Computed values

When HfTiSi2O8 (I-4m2) is calculated with LAK, the V/N is 10 Å^3/atom.
When CsHgAs3O6 (R3) (+1% biaxial strain in the (0001) plane) is calculated with PET-OMat-S (machine-learned potential), the V/N is 22 Å^3/atom.